Simulation summary

Calculations on Au5La (P4/mmm) with PBEsol yield a bulk elastic modulus of 120 GPa.
With LDA, we obtain for CsRb2Cl3 (P-3m1) a calculated minimum direct energy gap of 4.437 eV.